DFT results

## Ac1 Te3 (space group #63)
r2SCAN+D4 results
formation enthalpy: -1.24 eV/atom

## O6 Sc1 Ta1 Yb2 (space group #2)
DFT (r2SCAN) results
formation enthalpy: -3.44 eV/atom

## Be3 V1 (space group #194)
DFT (r2SCAN) results
formation enthalpy: -0.10 eV/atom

## B4 S1 V3 (space group #187)
DFT (r2SCAN) results
formation enthalpy: -0.83 eV/atom

## NiO (space group Fm-3m)
r2SCAN+U results
formation enthalpy: -1.23 eV/atom
experimental value: formation enthalpy = -57.5 kcal/mol (298 K)

## CeGdO3F (space group Cmme)
DFT (r2SCAN) results
formation enthalpy: -3.83 eV/atom

## As1 Mo1 O5 (space group #85)
r2SCAN+U results
formation enthalpy: -1.68 eV/atom

## Be1 Mg2 O3 (space group #15)
hybrid DFT (HSE06) results
formation enthalpy: -2.70 eV/atom

## C2 Pb1 Sn1 Zr3 (space group #10)
DFT (r2SCAN) results
formation enthalpy: -0.71 eV/atom

## Ni5O2(OH)4F2 (space group P2/m)
r2SCAN+U results
formation enthalpy: -1.39 eV/atom

## CuAsS2 (space group Pnma)
r2SCAN+rVV10 results
formation enthalpy: -0.24 eV/atom

## In1 Nb2 O6 Sr1 (space group #225)
DFT (r2SCAN) results
formation enthalpy: -2.66 eV/atom

## CoNiPt2 (space group P4/mmm)
DFT (r2SCAN) results
formation enthalpy: -0.13 eV/atom

## Al1 Cd2 Li1 Te4 (space group #31)
r2SCAN+rVV10 results
formation enthalpy: -0.67 eV/atom

## Cs1 O8 Pa3 (space group #63)
r2SCAN+rVV10 results
formation enthalpy: -3.46 eV/atom

## Ge3 Hf1 Sc2 (space group #63)
DFT (r2SCAN) results
formation enthalpy: -0.83 eV/atom

## Ti3O2N2 (space group R-3m)
DFT (r2SCAN) results
formation enthalpy: -2.45 eV/atom

## Ga1 N6 Re3 (space group #182)
DFT (r2SCAN) results
formation enthalpy: -0.16 eV/atom

## Ca2 Cd1 O3 (space group #15)
DFT (r2SCAN) results
formation enthalpy: -2.58 eV/atom

## Ni9 Os1 Pt2 (space group #12)
DFT (r2SCAN) results
formation enthalpy: 0.00 eV/atom

## Ge1 O8 Sn2 Th1 (space group #121)
DFT (r2SCAN) results
formation enthalpy: -2.31 eV/atom

## Al2 Sc1 Ta1 (space group #123)
DFT (r2SCAN) results
formation enthalpy: -0.36 eV/atom

## ZrTa2C3 (space group P-3m1)
DFT (r2SCAN) results
formation enthalpy: -0.83 eV/atom

## Co1 Y1 (space group #166)
DFT (r2SCAN) results
formation enthalpy: -0.12 eV/atom